## a free-standing (010) film of 3 cation layers cut from brookite (Pbca) TiO2, indexed on a 9.2 × 5.4 × 5.1 Å cell, bare
HSE06 on r²SCAN+rVV10 geometries results
remark: not checked against measurements; these methods wrongly put other TiO2 phases below rutile
energy relative to bulk rutile (P42/mnm): 391.9 meV per cation
bulk energy of the corresponding polymorph with respect to rutile (P42/mnm): -41.7 meV per cation